strontium nickel copper silicide (SrNiCuSi) (space group P-6m2), (11-20)-oriented surface, 6.1 Å thick layer by HISS (remark: doubtful: it includes the strain energy of another functional's geometry) -> surface energy per unit area 1.2 J/m2